Calculated properties

According to RPBE, a single Al adatom at an Zn-substituted A-type step of Al(111), with every second edge atom replaced by Zn (remark: the adatom is metastable, as it's lower once it enters or rearranges the surface; the added element's arrangement is assumed) has an energy change on moving from the terrace to the foot of the step of -0.618 eV.
At the PBEsol ΔSCF on r2SCAN+rVV10 geometries level, a C atom (bonded to 3 H and N; one of 6 alike) of intact adsorbed HfCp(NMe2)3 on pristine Cu(100) (adsorbed at an areal density of 0.99/nm²) (remark: its lab check passed, but had no case like this) shows a C 1s binding energy (referenced to the Fermi level, calibrated to one measured line) of 285.65 eV.
At the HSE06 level, a Zr–Na defect pair (Zr_Si–Na_i) in alpha-quartz silicon(IV) oxide (charge 0, spin 1/2, about C1 symmetry, nucleus: Zr with 4 O at 1.97 to 2.06 Å, part of the defect and with the most spin) (remark: hardly checked against measurements for such a metal; this charge is never the stable one; much of the isotropic part may be the PAW potential's error; the isotropic part is numerically unsure by about 3 MHz; the orbital term is left out, and may be large; the isotropic part lacks core polarization) shows an isotropic hyperfine parameter a for zirconium-91 of -170 MHz.
At the ωB97M-V/SMD//B3LYP-D4 level, the intermediate (INT) along the aqueous-phase pathway for Si–O bond breaking by F⁻ in the SiH(GeH3)2-OH cluster model of SiGe (3 further explicit waters, etchant at 1 mol/L, associative path; at this point: adduct) shows a Wiberg bond index (WBI) for the Si-O bond to the departing group of 0.67, a net atomic charge of the silicon centre from intrinsic atomic orbitals of 0.99 e, an IAO charge on the leaving O of -0.88 e and a Wiberg bond order of the new Si–F bond of 0.37.
At the r2SCAN with HSE06 band edges level, a N dopant on an O site (N_O) in zirconium(IV) silicate (ZrSiO4) [I4_1/amd, #141] (remark: an unsure finite-size correction; the host's gap may be too narrow; this method missed its lab check) shows a (4+/0) thermodynamic transition level above the valence band edge of 1.46 eV and a (4+/0) thermodynamic transition level below the conduction band edge of 4.99 eV.
According to r2SCAN+rVV10, magnesium adatom on a free-standing trigonal-prismatic (2H) MoTe2 monolayer (remark: such values missed their lab check) has a (+/0) thermodynamic transition level above the valence band edge of 0.58 eV, a (+/0) thermodynamic transition level below the conduction band edge of 0.59 eV and a (+1/0) charge transition level relative to the vacuum level of -4.50 eV.
At the HSE06 level, a Ga–Hf defect pair (Ga_Al–Hf_Al) in theta-aluminum(III) oxide (charge 0, spin 1/2, on the Al site with 4 O at a mean 1.77 Å and the Al site with 6 O at a mean 1.93 Å, about C1 symmetry, nucleus: O with 2 Al at 1.76 to 1.80 Å and 1 Ga at 1.87 Å, 3.24 Å from the atom with the most spin) (remark: this charge is never the stable one) shows a local p-channel spin population (PAW-sphere projection) of 0.072 electrons.
At the PBEsol at r2SCAN's lattice level, a P–vacancy defect pair (P_Si–V_Si) in hafnium(IV) silicate (HfSiO4) [I4_1/amd, #141] (defect charge -3, C1 point symmetry) (remark: the structure may be metastable in r2SCAN) shows an average distance between the defect P atom and 4 neighboring O atoms of 1.544 Å.
At the r2SCAN+rVV10 on rev-vdW-DF2 geometries level, an ordered monolayer of the thiol C6H6S (R-SH → RS* + ½ H2, R = phenyl) on pristine Ni(111) (packing density 3.21 molecules/nm², 1 per supercell) (remark: not checked against measurements; a ring has leant over, and binds through its carbons) shows an energy of reaction per attached molecule starting from the unfunctionalised substrate and the gas (negative if downhill) of -2.25 eV.
According to PBEsol, monolayer TaOCl2 in the NbOI2 structure (without the polar distortion, at its own equilibrium lattice) (remark: not checked against measurements; it has no polar well) has an energy relative to the polar phase of 0.0 meV per 8-atom cell.
At the HSE06 (relaxed in HSE06) level, interstitial H in amorphous In-Ge oxide (In:Ge = 5:1) (Fermi level at the conduction band minimum, against ½H2) (remark: a learned potential made the glass; not checked against measurements) shows a standard deviation across samples of the minimum formation energy over all sites, charge +1 of 0.26 eV and a SD over samples of E_f at the most stable site (q = -1, hydride only at q = -1) of 0.18 eV.
According to DD-PBE0 on HSE06 geometries, an Al–vacancy defect pair (Al_Zr–V_O) in hafnium zirconate (HfZrO4) [Pc, #7] (polar orthorhombic phase, Hf and Zr in alternate (001) planes, charge 0, spin 1/2, on the O site with 2 Hf and 2 Zr at a mean 2.19 Å, about C1 symmetry, nucleus: O with 2 Hf at 2.04 to 2.17 Å and 1 Zr at 2.11 Å, 3.5 Å from the atom with the most spin) has an isotropic part of the ¹⁷O hyperfine tensor of -5.74 MHz, a ¹⁷O dipolar hyperfine coupling T (A∥ = a_iso + 2T) of -2.10 MHz, a nuclear quadrupole coupling constant of ¹⁷O of 1.72 MHz and an integrated spin magnetization in the atom's Voronoi volume of 0.025 electrons.